TiRhAs [F4̄3m] by DFT (PBEsol) → elastic constant C44 76.17 GPa, Poisson's ratio (Hill average) 0.345, longitudinal speed of sound in a polycrystal 5.778 km/s, transverse speed of sound in a polycrystal 2.812 km/s, elastic Debye temperature 369.7 K
MoRuGe [P6̄m2] by MACE-MPA-0 (machine-learned potential) → elastic constant C44 45.67 GPa, Poisson's ratio (Hill average) 0.403, longitudinal speed of sound in a polycrystal 6.182 km/s, transverse speed of sound in a polycrystal 2.490 km/s, elastic Debye temperature 342.5 K
CaSc₂Pd₂ [P4/mbm] by PET-MAD-S 1.6 (machine-learned potential) → elastic constant C44 21.90 GPa, Poisson's ratio (Hill average) 0.369, longitudinal speed of sound in a polycrystal 4.119 km/s, transverse speed of sound in a polycrystal 1.877 km/s, elastic Debye temperature 227.7 K
CuCd₂InS₄ [I4̄2m] by PET-OMat-S (machine-learned potential) → elastic constant C44 30.54 GPa, Poisson's ratio (Hill average) 0.337, longitudinal speed of sound in a polycrystal 4.326 km/s, transverse speed of sound in a polycrystal 2.144 km/s, elastic Debye temperature 248.9 K
Ta₂W₄CN₅ [P3m1] by SevenNet-0 (machine-learned potential) → elastic constant C44 55.20 GPa, Poisson's ratio (Hill average) 0.371
Zr₂Ge [I4/mmm] by PET-OMat-S (machine-learned potential) → elastic constant C44 68.29 GPa, Poisson's ratio (Hill average) 0.291
CuAl₂AsSe₂ [I4̄m2] by PET-OMat-S (machine-learned potential) → elastic constant C44 41.89 GPa, Poisson's ratio (Hill average) 0.290, longitudinal speed of sound in a polycrystal 5.009 km/s, transverse speed of sound in a polycrystal 2.726 km/s, elastic Debye temperature 320.1 K
PdNi5 [P-6m2] by EAM (force field) → elastic constant C44 46.44 GPa, Poisson's ratio (Hill average) 0.320, longitudinal speed of sound in a polycrystal 4.960 km/s, transverse speed of sound in a polycrystal 2.550 km/s, elastic Debye temperature 373.9 K
Mg3AuZn2 [P4/mmm] by PET-OMat-S (machine-learned potential) → elastic constant C44 42.01 GPa, Poisson's ratio (Hill average) 0.336
Rh₃Co₇ [P6̄m2] by PET-OMat-S (machine-learned potential) → elastic constant C44 88.99 GPa, Poisson's ratio (Hill average) 0.260
Mg₃Au₂Zn [P4/mmm] by SevenNet-0 (machine-learned potential) → elastic constant C44 24.65 GPa, Poisson's ratio (Hill average) 0.418
Ba₄Zn₃F₁₄ [P6̄2m] by SevenNet-0+D3(BJ) (machine-learned potential) → elastic constant C44 24.62 GPa, highest zone-centre vibration of the computed cell 442.0 cm⁻¹, Poisson's ratio (Hill average) 0.334, longitudinal speed of sound in a polycrystal 4.325 km/s, transverse speed of sound in a polycrystal 2.159 km/s, elastic Debye temperature 286.9 K
Au5Ni4 [I4/mmm] by SevenNet-0 (machine-learned potential) (remark: doubtful: it relaxed to a cell whose proportions differ from the given one's by over 8%) → elastic constant C44 35.57 GPa, highest zone-centre vibration of the computed cell 173.2 cm⁻¹, Poisson's ratio (Hill average) 0.429, longitudinal speed of sound in a polycrystal 3.492 km/s, transverse speed of sound in a polycrystal 1.230 km/s, elastic Debye temperature 168.9 K
PbMn₂Cl₆ [P3̄1m] by PET-OMat-S (machine-learned potential) → elastic constant C44 15.42 GPa, Poisson's ratio (Hill average) 0.337, longitudinal speed of sound in a polycrystal 3.702 km/s, transverse speed of sound in a polycrystal 1.837 km/s, elastic Debye temperature 206.5 K
V₅CoPt₄ [P4/mmm] by SevenNet-0 (machine-learned potential) → elastic constant C44 105.5 GPa, Poisson's ratio (Hill average) 0.384, longitudinal speed of sound in a polycrystal 5.075 km/s, transverse speed of sound in a polycrystal 2.199 km/s, elastic Debye temperature 309.0 K
NbPt₈ [I4/mmm] by SevenNet-l3i5 (machine-learned potential) → elastic constant C44 65.11 GPa, Poisson's ratio (Hill average) 0.395, longitudinal speed of sound in a polycrystal 4.008 km/s, transverse speed of sound in a polycrystal 1.669 km/s, elastic Debye temperature 223.4 K
SrLa4 [I4/mmm] by PET-OMat-S (machine-learned potential) → elastic constant C44 13.86 GPa, Poisson's ratio (Hill average) 0.275, longitudinal speed of sound in a polycrystal 2.465 km/s, transverse speed of sound in a polycrystal 1.373 km/s, elastic Debye temperature 133.2 K
NbRh₅In₄ [P4/mmm] by MACE-MPA-0 (machine-learned potential) → elastic constant C44 73.23 GPa, Poisson's ratio (Hill average) 0.350, longitudinal speed of sound in a polycrystal 4.518 km/s, transverse speed of sound in a polycrystal 2.172 km/s, elastic Debye temperature 283.5 K
Cd₄HgS₃Se₂ [R3m] by Stillinger-Weber (force field) → elastic constant C44 30.73 GPa, Poisson's ratio (Hill average) 0.262, longitudinal speed of sound in a polycrystal 4.241 km/s, transverse speed of sound in a polycrystal 2.408 km/s, elastic Debye temperature 269.0 K
CdZn₄S₂Te₃ [R3m] by Stillinger-Weber (force field) → elastic constant C44 26.35 GPa, Poisson's ratio (Hill average) 0.315, longitudinal speed of sound in a polycrystal 4.704 km/s, transverse speed of sound in a polycrystal 2.445 km/s, elastic Debye temperature 275.3 K
YFeCrSi2 [I-4m2] by PET-OMat-S (machine-learned potential) → elastic constant C44 79.94 GPa, Poisson's ratio (Hill average) 0.266, longitudinal speed of sound in a polycrystal 6.269 km/s, transverse speed of sound in a polycrystal 3.539 km/s, elastic Debye temperature 467.8 K
BaOsCoO₆ [P312] by MACE-MPA-0 (machine-learned potential) → elastic constant C44 29.29 GPa, Poisson's ratio (Hill average) 0.326, longitudinal speed of sound in a polycrystal 4.685 km/s, transverse speed of sound in a polycrystal 2.381 km/s, elastic Debye temperature 324.0 K
Ag2Zn2Sn [P4/mbm] by PET-OMAD-S (machine-learned potential) → elastic constant C44 24.48 GPa, Poisson's ratio (Hill average) 0.394
SrCuAsF [P4/nmm] by PET-MAD-S 1.6 (machine-learned potential) → elastic constant C44 39.92 GPa, Poisson's ratio (Hill average) 0.322, longitudinal speed of sound in a polycrystal 4.359 km/s, transverse speed of sound in a polycrystal 2.233 km/s, elastic Debye temperature 283.3 K
ZrTi₂V₂N₅ [I4/mmm] by PET-OMat-S (machine-learned potential) → elastic constant C44 106.9 GPa, Poisson's ratio (Hill average) 0.260, longitudinal speed of sound in a polycrystal 8.448 km/s, transverse speed of sound in a polycrystal 4.808 km/s, elastic Debye temperature 740.1 K
NbPtGe [P6̄m2] by SevenNet-l3i5 (machine-learned potential) → elastic constant C44 38.68 GPa, Poisson's ratio (Hill average) 0.461, longitudinal speed of sound in a polycrystal 4.086 km/s, transverse speed of sound in a polycrystal 1.100 km/s, elastic Debye temperature 146.6 K
HfZr₃Se₄H₈ [R3m] by PET-OMAD-S (machine-learned potential) → elastic constant C44 76.39 GPa, highest zone-centre vibration of the computed cell 1407 cm⁻¹, energy of mixing from HfSeH2 and ZrSeH2 in the R3m structure 0.004 meV/atom, Poisson's ratio (Hill average) 0.214, longitudinal speed of sound in a polycrystal 6.075 km/s, transverse speed of sound in a polycrystal 3.664 km/s
Sc₃Ir₂Ni [P4/mmm] by PET-OMat-S (machine-learned potential) → elastic constant C44 67.23 GPa, Poisson's ratio (Hill average) 0.303, longitudinal speed of sound in a polycrystal 4.758 km/s, transverse speed of sound in a polycrystal 2.527 km/s, elastic Debye temperature 329.9 K
Sr₂Hg₃Al [P6̄m2] by PET-MAD-S 1.6 (machine-learned potential) → elastic constant C44 18.28 GPa, highest zone-centre vibration of the computed cell 187.9 cm⁻¹, Poisson's ratio (Hill average) 0.279, longitudinal speed of sound in a polycrystal 2.760 km/s, transverse speed of sound in a polycrystal 1.528 km/s, elastic Debye temperature 167.0 K
ZrSn2S6 [P-31m] by PET-OMAD-S+D3(BJ) (machine-learned potential) → elastic constant C44 15.33 GPa, Poisson's ratio (Hill average) 0.256
Cd₂HgSTe₂ [I4̄m2] by DFT-LDA → elastic constant C44 18.59 GPa, Poisson's ratio (Hill average) 0.383, longitudinal speed of sound in a polycrystal 3.336 km/s, transverse speed of sound in a polycrystal 1.451 km/s, elastic Debye temperature 156.9 K
FeCo3Ga4 [P4/mmm] by HSE06 hybrid DFT (remark: doubtful) → elastic constant C44 78.00 GPa, Poisson's ratio (Hill average) 0.257